KU2O6 (potassium uranium oxide) [P4/nmm] was studied in r2SCAN, where its average volume per atom equals 16.8 Å3/atom.

Within PBEsol+U+V, NaFe(TeO3)2 [P21/c] (element: Fe) is found to have a mean linear-response U of 6.31 eV, an average intersite interaction V with the ligands from linear-response theory of 1.10 eV and a d-orbital contribution to the valence band maximum from PBEsol+U+V of 3 %.